| Compound | Symmetry | Method | Remark | Energy relative to the composition-weighted average of ZnN₆ and CdN₆ in their C2 forms [meV per atom] |
|---|---|---|---|---|
| ZnCdN₁₂ | P1 | PBEsol | doubtful: the cell and its end members may not have kept one structure | 2.328 |